Calculated properties

Task: estimate the DFT-r2SCAN result for jarandolite (B$_3$CaH$_3$O$_7$) (remark: without LO-TO splitting).
Answer: highest zone-center phonon frequency 3701 cm⁻¹